DFT results

[PBEsol] half-Heusler LiInSn (remark: doubtful): mean density of states in a window of roughly ±0.2 eV centred on E_F = 0.063 states/eV per atom
[LAK] Pb3ZrTi2O9 in Cmmm: calculated band gap = 2.7 eV
[PBE] scandium arsenate in I-4: electron effective mass m* = 2.14 m_0
[PBE] LaYTa2O8 in C2 (remark: doubtful: it includes the strain energy of another functional's geometry): ΔE_f = -3.2 eV atom⁻¹
[MACE-MPA-0+D3(BJ) (machine-learned potential)] CdI2-type tin diselenide, (0001) biaxial strain, ε = -1% (remark: without LO-TO splitting): highest-frequency Γ mode without LO–TO splitting = 217 1/cm
[mBJ] HfZrGeSnO8 in I-4: calculated smallest direct gap = 5.214 eV
[PBEsol] Au5Cl3Br2 in Immm: crystallographic density D_x = 9.676 g/cc, lattice parameter c = 17.32 Å, average distance from the Au site to its 6 nearest neighbors = 2.798 Å
[vdW-DF] CdHgZn2S4 in Cm, at 6 GPa: calculated band gap = 1.1 eV
[SevenNet-l3i5+D3(BJ) (machine-learned potential)] Cu2InAlSe4 in I-4: ΔE_f = -0.5 eV atom⁻¹
[MACE-MPA-0 (machine-learned potential)] Mg3Zn2O5 in R-3m (remark: without LO-TO splitting): highest-frequency Γ mode without LO–TO splitting = 565 1/cm
[SevenNet-0+D3(BJ) (machine-learned potential)] Hg2ZnTe3 in C2 (remark: doubtful: it relaxed to a cell whose proportions differ from the given one's by over 8%; without LO-TO splitting): highest-frequency Γ mode without LO–TO splitting = 173 1/cm
[PBE] SrBaTi2O6 in P4/mmm (remark: doubtful): hole eff. mass (directional harmonic avg.) = 1.176 m_0
[PBEsol] Mg3Cd3S4Se2 in Cm: length of lattice vector a = 12.63 Å, b = 3.810 Å, lattice parameter c = 10.78 Å, crystallographic density D_x = 4.926 g/cc, average nearest-neighbor distance = 2.643 Å, conventional unit cell angle β = 115.2 deg
[r²SCAN] HfTaPd2Si4 in Pm, (100) biaxial strain, ε = +1%: mean density of states in a window of roughly ±0.2 eV centred on E_F = 0.279 states/eV per atom, energy relative to the unstrained structure = 2.153 meV per atom, average in-plane normal stress (+ tensile, − compressive) = 2.203 GPa
[PBE] Ga2CS in R3m, -1% [0001] uniaxial strain: mean atomic volume = 16 Å^3/atom
[PET-OMAD-S (machine-learned potential)] HfZrTi2Si4 in Pm: polycrystalline shear modulus in the Voigt-Reuss-Hill approximation = 92.06 GPa, Young's modulus (Voigt–Reuss–Hill average) = 227.3 GPa